Calculated properties

crystal, symmetry, case, theory, remark, distance from Al to Ge (the 4 nearest Ge) [Å], stretching force constant between Al and Ge (the 4 nearest Ge) [eV/Å²], distance from Al to Ge (the 5th to 10th nearest Ge) [Å], stretching force constant between Al and Ge (the 5th to 10th nearest Ge) [eV/Å²]
diamond-cubic Ge, Fd-3m, "interstitial Al, charge +1", HSE06, "from a small supercell, whose images affect the defect strongly", 2.59, 4.1, 2.88, 1.7